HSE06 with r2SCAN's spin-orbit shift run on bilayer with WSSe on top of MoS2 finished: calculated band gap Eg of MoS2 = 2.074 eV, calculated band gap Eg of WSSe = 1.904 eV
r2SCAN+rVV10 run on P21/c Pd7Se2(001) on Cmcm InVO4(011) (remark: this method failed a lab check: work of separation) finished: interfacial work of separation = 0.98 J/m^2